diamond cubic Si in Fd-3m, C on Si's site next to interstitial C, charge 0, D2d symmetry, local vibrational mode: the 3rd highest of 3; r2SCAN meta-GGA (remark: the ground state's spin is unsure); kinetic energy distribution (KED) fraction for one of the two C atoms in the defect: 0.26; fraction of the mode's kinetic energy on the other of the two defect C atoms: 0.26; squared amplitude of the normalized mass-weighted eigenvector on a Si atom 1.90 Å from the defect C, largest of 4 such values: 0.11; squared amplitude of the normalized mass-weighted eigenvector on a Si atom 1.90 Å from the defect C, 2nd largest of 4 such values: 0.11; fraction of the mode's kinetic energy on a Si atom 1.90 Å from the defect's C atom (3rd largest fraction among 4 such atoms): 0.10; 4th largest fractional contribution to the mode kinetic energy among the 4 Si neighbours 1.90 Å away from the C of the defect: 0.10
alpha-quartz SiO2 in P3221, C on Si's site next to interstitial H, charge -1, C1 symmetry, local vibrational mode: the highest of 6, mainly a stretch of C-H; r2SCAN meta-GGA; fractional contribution of the defect's hydrogen atom to the kinetic energy of the mode: 0.90; fractional contribution of the defect's carbon atom to the kinetic energy of the mode: 0.10; angle between the c axis and the displacement of the defect H atom: 42 °
monoclinic hafnium oxide in P2₁/c, complex formed by a Si-on-Hf substitution and interstitial O, charge -2, at a 3-fold site of O, C1 symmetry, local vibrational mode: the 2nd highest of 3; r2SCAN meta-GGA; squared amplitude of the normalised mass-weighted eigenvector on one O atom at a distance of 1.65 Å from the defect Si: 0.36; fractional contribution of the defect's silicon atom to the kinetic energy of the mode: 0.28; squared amplitude of the normalised mass-weighted eigenvector on one O atom at a distance of 1.67 Å from the defect Si: 0.22; squared amplitude of the normalised mass-weighted eigenvector on one O atom at a distance of 1.64 Å from the defect Si: 0.04
4H-silicon carbide, complex formed by interstitial C and interstitial C, 4H polytype, charge +2, Cs symmetry, local vibrational mode: the 4th highest of 4, in a phonon gap; r2SCAN meta-GGA; modal kinetic energy fraction (one C at 1.36 Å from the defect C): 0.38; fraction of the mode's kinetic energy on a Si atom 1.83 Å from the defect's C atom: 0.12; kinetic energy distribution (KED) fraction for one of the two C atoms in the defect: 0.11; modal kinetic energy fraction (one C at 1.41 Å from the defect C): 0.08